Calculated properties

Compound  Symmetry  Method  Reflectivity (450 nm) [%]  Reflectivity (550 nm) [%]  Reflectivity (633 nm) [%]  Reflectivity (650 nm) [%]
Pd2RhSe2 (palladium rhodium selenide)  Ibam, orthorhombic  r²SCAN  54  57  57  57